* monoclinic Nb₃AsP₂ in C2, +1.6% biaxial strain parallel to (100): r²SCAN cell parameter a 4.759 Å, unit-cell parameter b 11.74 Å, c-axis lattice parameter 7.660 Å, ρ_calc 6.822 g cm⁻³, mean nearest-neighbour distance 2.560 Å, longest center-to-vertex distance in the As coordination polyhedron 2.649 Å